Al$_2$Fe$_3$ (Fdd2) by DFT-PBEsol => density of states within about 0.2 eV of the Fermi energy 0.776 states/eV per atom, spin polarization ratio near the Fermi energy -36.70 %, maximum site-projected spin moment 2.085 μ_B
Bi$_2$InTe$_4$ (R$\bar{3}$m), neutral Te$_\text{In}$, 28-atom supercell, referenced to the pure elements by DFT (LDA) (remark: doubtful: it includes the strain energy of another functional's geometry) => ΔE$_f$ 1.25 eV
Cd$_3$HgMg$_2$O$_6$ (P1) by MS0 (remark: doubtful: it includes the strain energy of another functional's geometry) => enthalpy of formation -1.51 eV/atom
BPtRh$_2$Sc (P2/m), Zn$_\text{Pt}$, site fraction 1/6 by r2SCAN+SOC => density of states within about 0.4 eV of the Fermi energy 0.232 states/eV per atom